Compound & Case & Method & Remark & Vertical trap level above E$_V$ of Si$_{0.25}$Ge$_{0.75}$, charge state +1 → 0 [eV] & E$_{rel}$ (q: +1 → 0, after the vertical transition) [eV] & 1D configuration coordinate offset ΔQ, charge states +1/0 [amu^½ Å] \\
\hline
V_Ge near the interface of SiO$_2$ on a strain-relaxed Si$_{0.25}$Ge$_{0.75}$(001) substrate & 4.7 Å into Si$_{0.25}$Ge$_{0.75}$ from interface 2, local environment 3 Ge + 1 Si & HSE06 & one site in one model; one charge is only metastable; a nearby site is lower; a lower state of another sort isn't counted; includes a wider rearrangement of the stack; the carrier is trapped on other atoms nearby; this method missed its lab check & -0.04 & 0.30 & 8.9 \\